DFT results

Calculations on the (110) Ru$_{4}$GeSi$_{3}$ surface [#123] (film thickness 6.2 Å) with r²SCAN yield a surface energy γ of 1.64 J/m2.
Calculations on the (001) surface of SrCuInSe3 [P21/m] (17.0 Å film) with r²SCAN yield a surface energy γ of 0.39 J/m2.
Calculations on the (110) Nb$_{3}$Ti$_{4}$ surface [#139] (film thickness 11.5 Å) with r²SCAN+D3(BJ) yield a surface energy γ of 2.46 J/m2.
Calculations on the (10$\bar{1}$0) Al$_{3}$AgLa$_{3}$Ge$_{2}$ surface [#189] (film thickness 12.6 Å) with HSE03 (remark: doubtful: it includes the strain energy of another functional's geometry) yield a surface energy γ of 0.94 J/m2.